{"compound": "Si", "space_group": "Fd-3m", "system": "under uniaxial strain perpendicular to (111), in-plane lattice parameters fixed", "method": "HSE06 on r2SCAN geometries", "remark": "on a coarse k-mesh that may miss the band edges", "band gap (at r2SCAN's highest stress) [eV]": 0.13}